DFT results

baddeleyite-type hafnium(IV) oxide, nitrogen atom occupying an oxygen lattice site, on the O site with 3 Hf neighbours at a mean 2.08 Å, net spin 1 μB at charge 0 and 0 μB at charge -1, in a metastable form at charge -1 by hybrid DFT (HSE06) (remark: one charge is never the lowest (negative U); such barriers missed their lab check, and real ones can be far lower) -> E_b,n (classical, CC diagram, q = 0 before capture) 1.32 eV, electron capture barrier from Marcus theory (initial charge state 0) 1.21 eV
beta-trisilicon tetranitride, gold atom occupying a silicon lattice site, net spin 1 μB at charge -2 and 0 μB at charge -3 by hybrid DFT (HSE06) (remark: such barriers missed their lab check, and real ones can be far lower) -> E_b,n (classical, CC diagram, q = -2 before capture) 1.78 eV, electron capture barrier from Marcus theory (initial charge state -2) 0.57 eV, hole capture barrier from Marcus theory (initial charge state -3) 1.62 eV
InGaZnO4 (indium gallium zinc oxide) (P2/m), rhodium atom occupying a gallium lattice site, with its cations ordered, net spin 0 μB at charge +2 and 1 μB at charge +1 by hybrid DFT (HSE06) (remark: from an extrapolated curve; such barriers missed their lab check, and real ones can be far lower) -> E_b,n (classical, CC diagram, q = +2 before capture) 0.28 eV
4H-carborundum, interstitial titanium, net spin 1 μB at charge +3 and 2 μB at charge +2 by DD-r2SCAN (remark: the carrier changes its orbital on the way; from an extrapolated curve; such barriers missed their lab check, and real ones can be far lower) -> E_b,p (classical, CC diagram, q = +2 before capture) 0.12 eV
Si (elemental silicon), defect pair of interstitial hydrogen and a substitutional gold dopant, net spin 1 μB at charge -1 and 0 μB at charge -2 by DD-r2SCAN (remark: such barriers missed their lab check, and real ones can be far lower) -> E_b,n (classical, CC diagram, q = -1 before capture) 0.00 eV, electron capture barrier from Marcus theory (initial charge state -1) 0.00 eV, hole capture barrier from Marcus theory (initial charge state -2) 1.42 eV
GaN (gallium mononitride), defect pair of a gallium vacancy and a manganese atom occupying a gallium lattice site, net spin 4 μB at charge +1 and 5 μB at charge 0 by HISS (remark: a lower electronic state was found; the spin is unsure; from an extrapolated curve; such barriers missed their lab check, and real ones can be far lower) -> E_b,n (classical, CC diagram, q = +1 before capture) 1.52 eV, E_b,p (classical, CC diagram, q = 0 before capture) 0.03 eV
alpha-quartz silicon(IV) oxide, osmium atom occupying a silicon lattice site, net spin 2 μB at charge +2 and 1 μB at charge +1 by HISS (remark: the spin is unsure; such barriers missed their lab check, and real ones can be far lower) -> E_b,p (classical, CC diagram, q = +1 before capture) 0.00 eV, hole capture barrier from Marcus theory (initial charge state +1) 0.00 eV
corundum (aluminum(III) oxide), interstitial iridium, net spin 1 μB at charge +2 and 0 μB at charge +1 by HISS (remark: such barriers missed their lab check, and real ones can be far lower) -> E_b,n (classical, CC diagram, q = +2 before capture) 1.19 eV, electron capture barrier from Marcus theory (initial charge state +2) 0.52 eV, hole capture barrier from Marcus theory (initial charge state +1) 1.31 eV
monoclinic gallium sesquioxide, defect pair of interstitial hydrogen and an oxygen vacancy, on the O site with 3 Ga neighbours at a mean 1.91 Å, net spin 1 μB at charge +2 and 0 μB at charge +1, in a metastable form at charge +2 by hybrid DFT (HSE06) (remark: one charge is never the lowest (negative U); the pair isn't bound at some charges; such barriers missed their lab check, and real ones can be far lower) -> E_b,n (classical, CC diagram, q = +2 before capture) 0.84 eV
monoclinic zirconium(IV) oxide (P21/c), sulfur atom occupying an oxygen lattice site, on the O site with 3 Zr neighbours at a mean 2.09 Å, net spin 1 μB at charge +5 and 0 μB at charge +4, in a metastable form at charge +4 by DD-r2SCAN (remark: it has rearranged away from the named sites; one charge is never the lowest (negative U); an unsure charge correction; the host also self-traps holes; such barriers missed their lab check, and real ones can be far lower) -> E_b,p (classical, CC diagram, q = +4 before capture) 0.01 eV, hole capture barrier from Marcus theory (initial charge state +4) 0.02 eV
hexagonal lanthanum sesquioxide, zinc atom occupying a lanthanum lattice site, net spin 2 μB at charge +1 and 1 μB at charge 0 by DFT (r2SCAN) (remark: the same atoms are lower as another defect; the carrier changes its orbital on the way; one vibration describes it poorly; the host also self-traps holes; from an extrapolated curve; such barriers missed their lab check, and real ones can be far lower) -> E_b,p (classical, CC diagram, q = 0 before capture) 0.15 eV, hole capture barrier from Marcus theory (initial charge state 0) 0.11 eV